DFT results

vdW-DF-cx run on C3 Hf1 Mo1 Ta1 in C2/c, #15 finished: volume = 11.2 Å³ per atom